r²SCAN run on AlCdAgTe3 (Cm, no. 8) finished: minimum matching area on Si(001) within 2% lattice mismatch = 178 Å², epitaxial strain on Si(001) (best simple match) = 9.4 %